Computed values

* zinc-blende gallium antimonide (F-43m): AM05 C33 79.4 GPa, C44 40.0 GPa, C66 40.0 GPa; vs lab value: C44 = 43.3 GPa (cubic, 298 K)